Computed values

r²SCAN+rVV10 predicts that chalcopyrite copper iron sulfide (remark: the highest polar mode's) has a TO phonon at Γ of 368 cm⁻¹.

HSEsol predicts that rock-salt LiCl (Fm-3m) has a TO phonon at Γ of 204 cm⁻¹. In the lab, LiCl (Fm-3m) shows a zone-centre TO phonon of 191 cm⁻¹ (infrared reflectivity oscillator fit).